(0001)-oriented LaF3 surface, reaction LaBr2* + F* + SiBr4(g) → LaBr3* + SiFBr3(g) at a top La atom (originally bonded to 9 F), 1.33 nm² cell by r2SCAN+rVV10 (remark: not checked against measurements) => ΔE_rxn for the ligand-uptake step -0.72 eV
α-quartz SiO2 (P3221, no. 154), Fe_i center, net spin 3 μB at charge +1 and 4 μB at charge 0, in a metastable form at charge +1 by HSE06 hybrid DFT (remark: the carrier changes its orbital on the way; one vibration describes it poorly; from an extrapolated curve; such barriers missed their lab check, and real ones can be far lower) => classical thermal barrier for electron capture from the 1D configuration-coordinate model, starting charge state +1 0.40 eV, Marcus electron-capture barrier, q = +1 0.17 eV, activation barrier for capture of a hole at charge 0, Marcus model 0.78 eV
β-Si3N4(0001) with 6.0 OH/nm² and 6.0 NH/nm², reaction Ru(tmm)(CO)3 → Ru(tmm)(CO)2* + CO (Ru(tmm)(CO)3 = tricarbonyl(trimethylenemethane)ruthenium) at a full inhibitor layer of (dimethylamino)trimethylsilane (bound by SiMe3(NMe2) + H* → SiC3H9* + C2H7N; 2.0 per nm²), less one molecule per cell,, 1.50 nm² cell, gas at 10 Pa by transition-state theory on HSE06-D3(BJ)//r2SCAN+rVV10 (remark: not checked against measurements; an unconfirmed saddle; the slab has a lower form; with estimated vibrations) => log10 of the net rate per site in s⁻¹ at 150 °C, for this reaction in the absence of competing ones -12.5, log10 of the net rate per site in s⁻¹ at 250 °C, for this reaction in the absence of competing ones -10.2, log10 of the net rate per site in s⁻¹ at 350 °C, for this reaction in the absence of competing ones -8.5
C (Fd-3m), interstitial Ag, in the lowest form on its migration path by HSE06 hybrid DFT (remark: a rival form or path lies close; the same calculation in r2SCAN missed its lab check) => V_rel (q = 0) 23.0 Å³
adlayer of CN on the Al termination of RuAl(100), 1.07 nm² cell by optB88-vdW//rev-vdW-DF2 (remark: not checked against measurements; the surface itself rearranges; may be far too high, as forms that rebuild the surface were set aside) => mean formation energy per adsorbate at 10.2 per nm², referenced to CH4(g), NH3(g) and H2(g) 2.30 eV
gas-phase reaction MoCl5 + Si(CH3)(OSiH3)3 → Mo(CH3)Cl4 + SiCl(OSiH3)3, second reactant: a molecular model of a methyl; surface modeled: a low-k organosilicate by transition-state theory with Eckart tunneling on PW6B95-D3(BJ)//ωB97X-D3(BJ) (remark: not checked against measurements) => log10 of the high-pressure-limit rate constant (cm³ molecule⁻¹ s⁻¹) at 100 °C -36.5, log10 of the high-pressure-limit rate constant (cm³ molecule⁻¹ s⁻¹) at 200 °C -32.4, log10 of the high-pressure-limit rate constant (cm³ molecule⁻¹ s⁻¹) at 300 °C -29.7, log10 of the high-pressure-limit rate constant (cm³ molecule⁻¹ s⁻¹) at 400 °C -27.7
bixbyite In2O3 (Ia-3, no. 206), Sc_In center, charge +1, spin 1/2, on the In site with 6 O at a mean 2.19 Å, about C1 symmetry, nucleus: In with 6 O at 2.13 to 2.30 Å, 4.87 Å from the atom with the most spin by r2SCAN on HSE06 geometries => CQ(¹¹⁵In) -92.8 MHz, N↑ − N↓ in the atom's Voronoi cell 0.000 electrons
the reaction Ru(dmbd)(CO)3* + O* → Ru(dmbd)(CO)2* + CO2* on Ru(10-11), dmbd: 2,3-dimethylbutadiene by r2SCAN+rVV10//rev-vdW-DF2 (remark: the same calculation in rev-vdW-DF2 missed its lab check; only an estimate, as no saddle converged) => Ea relative to separately adsorbed reactants 1.80 eV
a-InGaZnO (In:Ga:Zn = 5:1:3), O atom (bonded to 4 In; 3.16 Å from the defect) at an O vacancy holding one H (charge +1; as H on metal; the missing O was bonded to 3 In and 1 Zn; nearest metals In at 2.0 Å, In at 2.2 Å, Zn at 2.2 Å, In at 2.7 Å and In at 3.5 Å) by r2SCAN meta-GGA (remark: such values missed their lab check; a learned potential made the glass; the sign means little, as η is near 1) => C_Q (e²qQ/h) of ¹⁷O -1.27 MHz, electric field gradient asymmetry parameter 0.93
CH3CH2O adsorbed on Mo(110) with an F precoverage of 10.7 nm⁻², 1.12 nm² cell by rev-vdW-DF2 (remark: the layer has a lower arrangement that the search missed) => q_ads (Bader) -0.49 e, Δφ on adsorption -0.61 eV, largest harmonic frequency of the adsorbed species 3043 cm^-1
adsorbed H2 on Co/Si-terminated CoSi2(110) by r2SCAN+rVV10//rev-vdW-DF2 (remark: the same calculation in rev-vdW-DF2 missed its lab check) => ΔE_ads (negative for stable adsorption) -0.52 eV
gas-phase dissociative ionization e⁻ + MgCpH → MgH + Cp⁺ + 2 e⁻ by B2GP-PLYP-D3(BJ)//ωB97X-D3(BJ) (remark: not checked against measurements) => thermochemical threshold at 0 K 11.88 eV
Ge-Si bond breaking by H2O, with assistance from HF, in the water-solvated GeH2(SiH3)-SiH3 cluster model of SiGe, 3 further explicit waters, etchant at 1 mol/L, direct path with no adduct by PBE0-D3(BJ)/SMD//B3LYP-D4 (remark: this method missed its lab check; the change with temperature is unreliable; ωB97M-V's barriers for Ge and SiGe are far above those from measured etch rates) => common logarithm of the transition-state theory (TST) rate per bond per second in 1 molar etchant at 80 °C -15.8
Be (P63/mmc, no. 194), (01-12) surface, 15.8 Å slab, relaxed in the 1×1 cell, cut between atomic planes 0.44 Å apart, for the Be atom 2.48 Å below the outermost atom by r2SCAN meta-GGA => outward relaxation relative to the bulk-terminated position 0.09 Å, lateral atomic relaxation from the bulk-truncated position 0.01 Å, minimum Be-Be distance 2.222 Å
aqueous cleavage of the Si-O bond of Si((CH2)3NH2)(OH)2-OSiH3 (a cluster model of a low-k film or a silane's monolayer) by HF2⁻, 3 further explicit waters, etchant at 1 mol/L, associative path by ωB97M-V/SMD//B3LYP-D4 (remark: this method missed its lab check) => free energy of the pre-reaction complex with respect to the isolated reactants at 25 °C -8.6 kJ mol⁻¹, free energy of the Si–F bond-forming transition state TS1 relative to the isolated reactants at 25 °C 26.3 kJ mol⁻¹, G_rel of the intermediate (adduct, 25 °C, separated reactants as reference) 13.6 kJ mol⁻¹, ΔG(isolated reactants → transition state 2) for cleavage of the Si–O bond at 25 °C 43.0 kJ mol⁻¹, ΔG(separated reactants → product complex) at 25 °C 12.0 kJ mol⁻¹
unsupported 6-cation-layer (100) slab cleaved from ferroelectric o-HfO2 (Pca21), polar axis c, with 1 HCl taken up on each face per 25 Å² cell by one-shot HSE06 on r2SCAN+rVV10 orbitals and geometries (remark: not checked against measurements; sensitive to the arrangement of H; the k-mesh can miss a band edge) => bulk-referenced electron affinity (average of the two surfaces) 3.00 eV